r²SCAN gives the Al-N pair (Al on Ru's site and interstitial N) in elemental ruthenium (space group P6₃/mmc, No. 194) (96-site supercell, pair separation 4.53 Å, 1 common host neighbor, N coordinated by 6 Ru) a relaxation volume difference ΔΩ_rel (pair minus sum of isolated defects) of -0.3 Å3, a max. displacement of a matrix atom of 0.13 angstrom, a QTAIM atomic charge q(Al) of 2.02 e, a nearest Al–Ru separation of 2.60 angstrom, an off-center displacement of Al of 0.05 angstrom and a QTAIM atomic charge q(N) of -1.08 e.
r²SCAN gives the Ti-N pair (Ti on Al's site and interstitial N) in ruthenium monoaluminide (space group Pm3̄m, No. 221) (CsCl structure type, 108-site supercell model, r = 4.51 Å, 1 common host neighbor, N next to 2 Al and 4 Ru) a relaxation volume difference ΔΩ_rel (pair minus sum of isolated defects) of 0.1 Å3, a max. displacement of a matrix atom of 0.33 angstrom, a QTAIM atomic charge q(Ti) of 1.46 e, a nearest Ti–Ru separation of 2.59 angstrom, an off-center displacement of Ti of 0.01 angstrom and a QTAIM atomic charge q(N) of -1.69 e.
r²SCAN gives the Mn-S pair (Mn on Cu's site and S on Cu's site) in copper (space group Fm3̄m, No. 225) (108-site supercell, pair separation 4.43 Å, lattice-site separation 4.37 Å, 2 common host neighbors) a relaxation volume difference ΔΩ_rel (pair minus sum of isolated defects) of -0.2 Å3, a max. displacement of a matrix atom of 0.05 angstrom, a QTAIM atomic charge q(Mn) of 0.72 e, a nearest Mn–Cu separation of 2.55 angstrom, an off-center displacement of Mn of 0.01 angstrom and a QTAIM atomic charge q(S) of -0.75 e.
r²SCAN predicts that the O-P pair (interstitial O and P on Mo's site) in molybdenum (space group Im3̄m, No. 229) (pair at 2.81 Å in a cell of 108 lattice sites, no bridging host atoms, 5 Mo in the first shell of O) has a relaxation volume difference ΔΩ_rel (pair minus sum of isolated defects) of 1.7 Å3, a max. displacement of a matrix atom of 0.35 angstrom, a QTAIM atomic charge q(O) of -1.24 e, a nearest O–Mo separation of 1.95 angstrom, a QTAIM atomic charge q(P) of -0.96 e and a nearest P–Mo separation of 2.49 angstrom.